Simulation summary

[LDA] monoclinic ZrO2, space group P21/c, with Y on 6.25% and Nb on 6.25% of cation sites, clamped to the polar phase's (001) plane at +2% biaxial strain, in its own lowest orientation, one quasi-random Zr28Y2Nb2O64 cell (remark: not checked against measurements): shortest pseudocubic lattice parameter = 5.114 Å, intermediate pseudocubic lattice parameter = 5.124 Å, longest edge of the pseudocubic cell = 5.321 Å
[LDA] tetragonal (P42/nmc) Hf0.5Zr0.5O2 with Lu on 6.25% of the cation sites and compensating vacancies on 1.56% of the O sites, clamped to the polar phase's (001) plane at 0% biaxial strain, in its own lowest orientation, one quasi-random Hf15Zr15Lu2O63 cell (remark: not checked against measurements): shortest pseudocubic lattice parameter = 5.007 Å, intermediate pseudocubic lattice parameter = 5.020 Å, longest edge of the pseudocubic cell = 5.201 Å